Computed values

a shorted capacitor of polar (Pca21) Hf0.5Zr0.5O2 (001) between Mo(110) electrodes, 8 cation planes thick, ordered alloy, bcc Mo strained to fit the film, abrupt single-domain model, polarization counted from cubic fluorite, polarized from bottom to top, with one O vacancy between cation planes 2 and 3 from the bottom, on a site that is threefold in the bulk, one per 79 Å², neutral cell, planes counted from the interface that the polarization points away from
functional: r2SCAN+rVV10
remark: not checked against measurements
out-of-plane polar cation–anion displacement δz in cation plane 2: 0.15 Å
out-of-plane polar cation–anion displacement δz in cation plane 3: 0.30 Å
out-of-plane polar cation–anion displacement δz in cation plane 4: 0.31 Å
out-of-plane polar cation–anion displacement δz in cation plane 5: 0.31 Å
out-of-plane polar cation–anion displacement δz in cation plane 6: 0.31 Å
out-of-plane polar cation–anion displacement δz in cation plane 7: 0.31 Å